{"compound": "orthorhombic SrMgSn", "space_group": "Pnma", "system": "(101)-oriented surface", "method": "r²SCAN", "electron work function [eV]": 2.62}
{"compound": "tetragonal YPt7Al2", "space_group": "I4/mmm", "system": "(118)-oriented surface", "method": "r²SCAN+rVV10", "electron work function [eV]": 4.92}
{"compound": "tetragonal ZrW7", "space_group": "P4/mmm", "system": "(201)-oriented surface", "method": "r²SCAN+rVV10", "electron work function [eV]": 4.14}
{"compound": "hexagonal Zr5GaSn3", "space_group": "P63/mcm", "system": "(0001)-oriented surface", "method": "r²SCAN", "electron work function [eV]": 3.49}